Relaxed structures from a DFT study of these cases:
- a 2-atom Fe cluster on bare RuAl(110)
- a single Fe adatom on bare RuAl(110)
- a 3-atom Fe cluster on bare RuAl(110)
- a 4-atom Fe cluster on bare RuAl(110)
- a 5-atom Fe cluster on bare RuAl(110)
- a 6-atom Fe cluster on bare RuAl(110)

They can include metastable forms and reference structures, such as a clean host or a free molecule. Learned potentials proposed many of the starting structures, and made any amorphous part.

A slab (Al32Fe6Ru32, net moment 18.2 μB), relaxed in PBEsol with the first 32 atoms held:
70
Lattice="11.9071 0 0 -5.9535 8.4196 0 0 0 24.8" pbc="T T F"
Al 1.488 0 2
Al 4.465 0 2
Al 7.442 0 2
Al 10.419 0 2
Ru 0 2.105 2
Ru 2.977 2.105 2
Ru 5.954 2.105 2
Ru 8.93 2.105 2
Al -1.488 4.21 2
Al 1.488 4.21 2
Al 4.465 4.21 2
Al 7.442 4.21 2
Ru -2.977 6.315 2
Ru 0 6.315 2
Ru 2.977 6.315 2
Ru 5.954 6.315 2
Ru 0 0 4.105
Ru 2.977 0 4.105
Ru 5.954 0 4.105
Ru 8.93 0 4.105
Al -1.488 2.105 4.105
Al 1.488 2.105 4.105
Al 4.465 2.105 4.105
Al 7.442 2.105 4.105
Ru -2.977 4.21 4.105
Ru 0 4.21 4.105
Ru 2.977 4.21 4.105
Ru 5.954 4.21 4.105
Al -4.465 6.315 4.105
Al -1.488 6.315 4.105
Al 1.488 6.315 4.105
Al 4.465 6.315 4.105
Ru -0.025 2.106 6.178
Ru 3.01 2.106 6.18
Ru 5.961 2.106 6.181
Ru 8.908 2.104 6.195
Al -1.517 4.217 6.168
Al 1.519 4.215 6.182
Al 4.484 4.218 6.191
Al 7.426 4.22 6.165
Ru -2.97 6.324 6.232
Ru -0.001 6.296 6.229
Ru 2.984 6.307 6.233
Ru 5.955 6.334 6.228
Al -4.437 8.416 6.183
Al -1.47 8.413 6.187
Al 1.473 8.409 6.169
Al 4.438 8.412 6.169
Al 1.477 2.107 8.113
Al 10.346 2.106 8.231
Al 4.542 2.109 8.313
Al 7.435 2.098 8.328
Ru -0.031 4.234 8.3
Ru 5.992 4.215 8.27
Ru 8.899 4.221 8.308
Al -4.444 6.337 8.348
Al 1.506 6.3 8.348
Ru 0.027 8.412 8.268
Ru 2.956 8.405 8.313
Ru 5.923 8.397 8.303
Ru 3.018 0.049 8.371
Ru 3.013 4.167 8.376
Al -1.501 6.344 8.372
Al 4.462 6.281 8.368
Fe 0.118 2.107 10.143
Fe 1.432 0.153 10.194
Fe 10.439 0.375 10.157
Fe 2.73 2.108 10.214
Fe -1.473 3.843 10.151
Fe 1.43 4.059 10.196

A slab (Al32Fe6Ru32, net moment 11.7 μB), relaxed in PBEsol with the first 32 atoms held:
70
Lattice="11.9071 0 0 -5.9535 8.4196 0 0 0 24.8" pbc="T T F"
Al 1.488 0 2
Al 4.465 0 2
Al 7.442 0 2
Al 10.419 0 2
Ru 0 2.105 2
Ru 2.977 2.105 2
Ru 5.954 2.105 2
Ru 8.93 2.105 2
Al -1.488 4.21 2
Al 1.488 4.21 2
Al 4.465 4.21 2
Al 7.442 4.21 2
Ru -2.977 6.315 2
Ru 0 6.315 2
Ru 2.977 6.315 2
Ru 5.954 6.315 2
Ru 0 0 4.105
Ru 2.977 0 4.105
Ru 5.954 0 4.105
Ru 8.93 0 4.105
Al -1.488 2.105 4.105
Al 1.488 2.105 4.105
Al 4.465 2.105 4.105
Al 7.442 2.105 4.105
Ru -2.977 4.21 4.105
Ru 0 4.21 4.105
Ru 2.977 4.21 4.105
Ru 5.954 4.21 4.105
Al -4.465 6.315 4.105
Al -1.488 6.315 4.105
Al 1.488 6.315 4.105
Al 4.465 6.315 4.105
Al 1.487 0.005 6.127
Al 1.487 8.418 6.139
Al 4.501 0.005 6.187
Al 10.385 0.008 6.186
Ru -0.007 2.095 6.221
Ru 2.989 2.091 6.23
Ru 5.96 2.113 6.24
Ru 8.923 2.113 6.237
Al -1.48 4.198 6.163
Al 1.492 4.198 6.188
Al 4.459 4.2 6.166
Al 7.443 4.208 6.216
Ru -2.947 6.322 6.184
Ru 0.011 6.306 6.193
Ru 2.97 6.308 6.194
Ru 5.919 6.322 6.184
Al 7.437 6.303 8.114
Ru 0.03 0.019 8.29
Ru 2.951 0.012 8.301
Al 1.492 2.145 8.332
Ru -0.025 4.176 8.256
Ru 3.011 4.18 8.26
Al 1.489 6.236 8.322
Al -1.412 6.312 8.287
Al 4.384 6.325 8.306
Ru 0.08 8.405 8.333
Ru 2.886 8.414 8.318
Al 4.506 2.081 8.371
Al 10.382 2.08 8.359
Al 7.439 2.174 8.367
Ru -2.896 4.248 8.359
Ru 5.88 4.26 8.368
Fe -1.537 8.231 10.086
Fe 4.519 8.246 10.094
Fe 7.463 4.379 10.158
Fe -3.167 6.327 10.191
Fe 6.117 6.323 10.213
Fe -4.46 8.22 10.245

A slab (Al32Fe6Ru32, net moment 11 μB), relaxed in PBEsol with the first 32 atoms held:
70
Lattice="11.9071 0 0 -5.9535 8.4196 0 0 0 24.8" pbc="T T F"
Al 1.488 0 2
Al 4.465 0 2
Al 7.442 0 2
Al 10.419 0 2
Ru 0 2.105 2
Ru 2.977 2.105 2
Ru 5.954 2.105 2
Ru 8.93 2.105 2
Al -1.488 4.21 2
Al 1.488 4.21 2
Al 4.465 4.21 2
Al 7.442 4.21 2
Ru -2.977 6.315 2
Ru 0 6.315 2
Ru 2.977 6.315 2
Ru 5.954 6.315 2
Ru 0 0 4.105
Ru 2.977 0 4.105
Ru 5.954 0 4.105
Ru 8.93 0 4.105
Al -1.488 2.105 4.105
Al 1.488 2.105 4.105
Al 4.465 2.105 4.105
Al 7.442 2.105 4.105
Ru -2.977 4.21 4.105
Ru 0 4.21 4.105
Ru 2.977 4.21 4.105
Ru 5.954 4.21 4.105
Al -4.465 6.315 4.105
Al -1.488 6.315 4.105
Al 1.488 6.315 4.105
Al 4.465 6.315 4.105
Al 1.506 0.009 6.195
Al 7.403 0.004 6.169
Al 10.46 0.006 6.169
Ru 0.003 2.107 6.213
Ru 2.989 2.11 6.217
Ru 5.949 2.112 6.244
Ru 8.927 2.088 6.237
Al -1.496 4.198 6.185
Al 1.485 4.198 6.163
Al 4.463 4.207 6.219
Al 7.452 4.202 6.171
Ru -2.966 6.308 6.169
Ru -0.017 6.306 6.181
Ru 2.958 6.326 6.188
Ru 5.975 6.311 6.179
Al -1.501 8.419 6.151
Al 4.464 6.314 8.149
Al 1.389 6.288 8.238
Ru 3.064 0.012 8.271
Ru 8.918 0.025 8.271
Al 1.516 2.057 8.339
Ru 0.009 4.156 8.253
Ru 8.91 4.195 8.266
Al -1.492 6.255 8.299
Al -4.378 6.363 8.26
Ru -0.066 8.415 8.329
Al -1.475 2.102 8.355
Al 7.41 2.105 8.378
Al 4.47 2.185 8.371
Ru 2.895 4.229 8.352
Ru 6.027 4.268 8.361
Ru -5.93 8.402 8.363
Fe 3.019 6.304 10.147
Fe 1.516 8.17 10.075
Fe 4.456 4.437 10.197
Fe 5.862 6.345 10.21
Fe 4.376 8.212 10.212
Fe 4.332 6.359 11.886

A slab (Al32Fe6Ru32, net moment 19.8 μB), relaxed in r2SCAN+rVV10 with the first 32 atoms held:
70
Lattice="11.9071 0 0 -5.9535 8.4196 0 0 0 24.8" pbc="T T F"
Al 1.488 0 2
Al 4.465 0 2
Al 7.442 0 2
Al 10.419 0 2
Ru 0 2.105 2
Ru 2.977 2.105 2
Ru 5.954 2.105 2
Ru 8.93 2.105 2
Al -1.488 4.21 2
Al 1.488 4.21 2
Al 4.465 4.21 2
Al 7.442 4.21 2
Ru -2.977 6.315 2
Ru 0 6.315 2
Ru 2.977 6.315 2
Ru 5.954 6.315 2
Ru 0 0 4.105
Ru 2.977 0 4.105
Ru 5.954 0 4.105
Ru 8.93 0 4.105
Al -1.488 2.105 4.105
Al 1.488 2.105 4.105
Al 4.465 2.105 4.105
Al 7.442 2.105 4.105
Ru -2.977 4.21 4.105
Ru 0 4.21 4.105
Ru 2.977 4.21 4.105
Ru 5.954 4.21 4.105
Al -4.465 6.315 4.105
Al -1.488 6.315 4.105
Al 1.488 6.315 4.105
Al 4.465 6.315 4.105
Al 1.489 0.005 6.141
Al 1.489 8.412 6.138
Al 4.503 0.003 6.197
Al 10.381 0.004 6.197
Ru -0.008 2.094 6.23
Ru 2.985 2.093 6.229
Ru 5.96 2.112 6.23
Ru 8.924 2.113 6.232
Al -1.476 4.2 6.168
Al 1.489 4.196 6.191
Al 4.453 4.199 6.166
Al 7.442 4.212 6.215
Ru -2.949 6.319 6.194
Ru 0.01 6.303 6.195
Ru 2.968 6.303 6.195
Ru 5.925 6.32 6.193
Al 7.436 6.308 8.124
Ru 0.019 0.021 8.317
Ru 2.959 0.015 8.318
Al 1.491 2.141 8.311
Al 4.518 2.065 8.341
Al 10.364 2.068 8.344
Al 7.441 2.168 8.32
Ru -0.026 4.176 8.291
Ru 3.005 4.177 8.291
Al 1.49 6.223 8.309
Al -1.399 6.342 8.284
Al 4.383 6.344 8.288
Ru 0.115 8.401 8.347
Ru 2.863 8.402 8.346
Ru -2.894 4.264 8.381
Ru 5.866 4.259 8.377
Fe 7.437 4.183 10.164
Fe -1.542 8.281 10.18
Fe 4.519 8.28 10.176
Fe -3.113 6.263 10.268
Fe 6.095 6.262 10.28
Fe -4.465 8.236 10.275

A slab (Al32Fe6Ru32, net moment 12.3 μB), relaxed in RPBE with the first 32 atoms held:
70
Lattice="11.9071 0 0 -5.9535 8.4196 0 0 0 24.8" pbc="T T F"
Al 1.488 0 2
Al 4.465 0 2
Al 7.442 0 2
Al 10.419 0 2
Ru 0 2.105 2
Ru 2.977 2.105 2
Ru 5.954 2.105 2
Ru 8.93 2.105 2
Al -1.488 4.21 2
Al 1.488 4.21 2
Al 4.465 4.21 2
Al 7.442 4.21 2
Ru -2.977 6.315 2
Ru 0 6.315 2
Ru 2.977 6.315 2
Ru 5.954 6.315 2
Ru 0 0 4.105
Ru 2.977 0 4.105
Ru 5.954 0 4.105
Ru 8.93 0 4.105
Al -1.488 2.105 4.105
Al 1.488 2.105 4.105
Al 4.465 2.105 4.105
Al 7.442 2.105 4.105
Ru -2.977 4.21 4.105
Ru 0 4.21 4.105
Ru 2.977 4.21 4.105
Ru 5.954 4.21 4.105
Al -4.465 6.315 4.105
Al -1.488 6.315 4.105
Al 1.488 6.315 4.105
Al 4.465 6.315 4.105
Al 1.486 0.003 6.196
Al 4.496 0.006 6.245
Al 10.39 0.008 6.246
Al -1.483 4.2 6.226
Al 1.491 4.199 6.241
Al 4.462 4.202 6.228
Ru -2.951 6.323 6.244
Ru 0.007 6.306 6.245
Ru 2.971 6.307 6.244
Ru 5.926 6.322 6.241
Al 1.489 8.417 6.194
Ru -0.005 2.095 6.27
Ru 2.987 2.092 6.278
Ru 5.96 2.114 6.282
Ru 8.923 2.114 6.28
Al 7.443 4.213 6.275
Al 7.438 6.304 8.241
Ru 0.019 0.019 8.431
Ru 2.96 0.012 8.443
Al 1.491 2.139 8.421
Al 10.383 2.087 8.448
Ru -0.018 4.184 8.371
Ru 3.001 4.187 8.374
Al -1.419 6.324 8.396
Al 1.49 6.252 8.422
Al 4.391 6.334 8.407
Ru 0.082 8.41 8.44
Ru 2.894 8.417 8.433
Al 4.506 2.086 8.462
Al 7.439 2.165 8.45
Ru -2.912 4.247 8.485
Ru 5.89 4.258 8.492
Fe -1.511 8.304 10.296
Fe 4.503 8.29 10.309
Fe 7.453 4.275 10.381
Fe -3.152 6.277 10.425
Fe 6.088 6.27 10.433
Fe -4.46 8.24 10.457

A slab (Al32Fe6Ru32, net moment 25.7 μB), relaxed in r2SCAN+rVV10 with the first 32 atoms held:
70
Lattice="11.9071 0 0 -5.9535 8.4196 0 0 0 24.8" pbc="T T F"
Al 1.488 0 2
Al 4.465 0 2
Al 7.442 0 2
Al 10.419 0 2
Ru 0 2.105 2
Ru 2.977 2.105 2
Ru 5.954 2.105 2
Ru 8.93 2.105 2
Al -1.488 4.21 2
Al 1.488 4.21 2
Al 4.465 4.21 2
Al 7.442 4.21 2
Ru -2.977 6.315 2
Ru 0 6.315 2
Ru 2.977 6.315 2
Ru 5.954 6.315 2
Ru 0 0 4.105
Ru 2.977 0 4.105
Ru 5.954 0 4.105
Ru 8.93 0 4.105
Al -1.488 2.105 4.105
Al 1.488 2.105 4.105
Al 4.465 2.105 4.105
Al 7.442 2.105 4.105
Ru -2.977 4.21 4.105
Ru 0 4.21 4.105
Ru 2.977 4.21 4.105
Ru 5.954 4.21 4.105
Al -4.465 6.315 4.105
Al -1.488 6.315 4.105
Al 1.488 6.315 4.105
Al 4.465 6.315 4.105
Al 4.449 0.012 6.148
Ru -2.948 6.311 6.147
Al 1.502 0.005 6.195
Al 7.403 0.011 6.181
Al 10.452 0.002 6.194
Ru 0.005 2.095 6.229
Ru 2.979 2.116 6.226
Ru 5.95 2.124 6.238
Ru 8.932 2.09 6.245
Al -1.485 4.193 6.188
Al 1.473 4.201 6.179
Al 4.463 4.214 6.226
Al 7.461 4.208 6.176
Ru -0.019 6.311 6.17
Ru 2.954 6.323 6.199
Ru 5.964 6.312 6.189
Al -4.303 6.337 8.166
Al 1.338 6.338 8.222
Al 4.451 6.302 8.173
Ru 3.047 0.023 8.291
Ru 5.84 0.023 8.321
Al -1.456 2.064 8.335
Al 4.462 2.205 8.333
Ru -0.009 4.168 8.304
Ru 8.949 4.172 8.295
Al -1.495 6.271 8.266
Ru 2.956 8.41 8.322
Al 1.498 2.066 8.351
Al 7.399 2.104 8.355
Ru 2.894 4.265 8.387
Ru 6.043 4.307 8.4
Ru 5.993 8.329 8.435
Fe 2.788 6.212 10.215
Fe 6.148 6.309 10.168
Fe 1.465 8.334 10.173
Fe 4.467 4.316 10.258
Fe 4.355 8.226 10.296
Fe 4.481 6.289 11.748

A slab (Al32Fe6Ru32, net moment 11.5 μB), relaxed in RPBE with the first 32 atoms held:
70
Lattice="11.9071 0 0 -5.9535 8.4196 0 0 0 24.8" pbc="T T F"
Al 1.488 0 2
Al 4.465 0 2
Al 7.442 0 2
Al 10.419 0 2
Ru 0 2.105 2
Ru 2.977 2.105 2
Ru 5.954 2.105 2
Ru 8.93 2.105 2
Al -1.488 4.21 2
Al 1.488 4.21 2
Al 4.465 4.21 2
Al 7.442 4.21 2
Ru -2.977 6.315 2
Ru 0 6.315 2
Ru 2.977 6.315 2
Ru 5.954 6.315 2
Ru 0 0 4.105
Ru 2.977 0 4.105
Ru 5.954 0 4.105
Ru 8.93 0 4.105
Al -1.488 2.105 4.105
Al 1.488 2.105 4.105
Al 4.465 2.105 4.105
Al 7.442 2.105 4.105
Ru -2.977 4.21 4.105
Ru 0 4.21 4.105
Ru 2.977 4.21 4.105
Ru 5.954 4.21 4.105
Al -4.465 6.315 4.105
Al -1.488 6.315 4.105
Al 1.488 6.315 4.105
Al 4.465 6.315 4.105
Al 1.501 0.007 6.247
Al 7.412 0.006 6.232
Al 10.45 0.005 6.234
Al -1.494 4.2 6.24
Al 1.487 4.199 6.223
Al 7.449 4.204 6.23
Ru -2.967 6.309 6.22
Ru -0.01 6.308 6.238
Ru 2.961 6.325 6.248
Ru 5.967 6.313 6.235
Al -1.5 8.419 6.204
Ru 0.002 2.105 6.263
Ru 2.986 2.11 6.264
Ru 5.948 2.112 6.289
Ru 8.928 2.091 6.284
Al 4.463 4.209 6.279
Al 4.464 6.308 8.276
Al -4.385 6.351 8.349
Ru 3.051 0.011 8.382
Ru 5.878 0 8.444
Ru 8.919 0.019 8.42
Al -1.471 2.097 8.447
Al 1.513 2.064 8.433
Ru 0.011 4.167 8.371
Ru 8.918 4.191 8.381
Al -1.493 6.261 8.399
Al 1.405 6.309 8.353
Al 7.41 2.101 8.466
Al 4.466 2.181 8.459
Ru 2.901 4.226 8.474
Ru 6.021 4.259 8.483
Ru -5.922 8.402 8.486
Fe 1.48 8.262 10.288
Fe 4.466 4.375 10.418
Fe 3.01 6.279 10.377
Fe 5.912 6.333 10.423
Fe 4.395 8.235 10.437
Fe 4.363 6.336 12.188
